First-principles data

With DFT (PBEsol), we obtain for Rb2K2AgAuP2 (space group Pm, monoclinic) ((2+2) SL) an electron band mass of 0.33 m_e.

Calculations on BaSr2TeSeS (space group P1, triclinic) ((2+2) SL) with r2SCAN meta-GGA (remark: doubtful) yield an electron band mass of 0.41 m_e.

With DFT (PBEsol), we obtain for KInO2 (space group P63/mmc, hexagonal) an electron band mass of 0.30 m_e.

Calculations on Hg2Mg4S2Te3Se (space group Cm, monoclinic) with GLLB-SC yield an electron band mass of 0.13 m_e.

Calculations on rutile-type zirconia with DFT (PBEsol) (remark: doubtful) yield an electron band mass of 0.78 m_e.

With MVS, we obtain for Ti2Ru3BiSb (space group R3m, rhombohedral) ((2+2) SL) an electron band mass of 0.72 m_e.

With r2SCAN meta-GGA, we obtain for Ca2MoWO8 (space group I-4, tetragonal) ((1+1) SL) (remark: doubtful) an electron band mass of 4.20 m_e.

Calculations on Mg2Zn2Cd2S4TeSe (space group Cm, monoclinic) ((2+2) SL) with r2SCAN meta-GGA yield an electron band mass of 0.19 m_e.

With HSE06 hybrid DFT, we obtain for CaMg2S3 (space group P-3m1, trigonal) an electron band mass of 0.45 m_e.

With DFT (PBEsol), we obtain for NaLiSc2S4 (space group P3m1, trigonal) ((3+3) SL) an electron band mass of 0.82 m_e.

With r2SCAN meta-GGA, we obtain for Sr6SeTeS4 (space group C2, monoclinic) (remark: doubtful) an electron band mass of 0.40 m_e.

With r2SCAN meta-GGA, we obtain for Sc2VPO8 (space group I-4m2, tetragonal) ((1+1) SL) an electron band mass of 1.63 m_e.

With r2SCAN meta-GGA, we obtain for CsAuSe (space group Cmcm, orthorhombic) an electron band mass of 0.37 m_e.

With HSE06 hybrid DFT, we obtain for Cs2AuCuTe2 (space group C2/m, monoclinic) an electron band mass of 0.37 m_e.

Calculations on Ag4Si2TeSSe4 (space group Cm, monoclinic) ((1+1) SL) with r2SCAN meta-GGA yield an electron band mass of 0.19 m_e.

With PBEsol+D3(BJ), we obtain for MgSiAsP (space group I212121, orthorhombic) ((1+1) SL) an electron band mass of 0.34 m_e.

With DFT (PBEsol), we obtain for Ag2SiSTe2 (space group Cmc21) an electron band mass of 0.11 m_e.

With HSE06 hybrid DFT, we obtain for AgPN2 (space group I-42d) an electron band mass of 0.50 m_e.

Calculations on BaSrSn2N4 (space group I-4, tetragonal) ((1+1) SL) with DFT (PBEsol) yield an electron band mass of 0.24 m_e.

Calculations on Sr2SiGeO6 (space group P4/mmm) (1 + 1 superlattice) with SCAN yield an electron band mass of 0.26 m_e.

With r2SCAN meta-GGA, we obtain for ZnGa2Se2S2 (space group Cmm2, orthorhombic) ((1+1) SL) an electron band mass of 0.20 m_e.

Calculations on SnSeS (space group P3m1, trigonal) ((2+2) SL) with GLLB-SC yield an electron band mass of 0.39 m_e.

With r2SCAN+rVV10, we obtain for Cs2Tl2NiPdSe4 (space group Pmn21, orthorhombic) ((2+2) SL) an electron band mass of 0.59 m_e.

Calculations on delafossite AgScO2 (space group R-3m, rhombohedral) with AK13 yield an electron band mass of 0.67 m_e.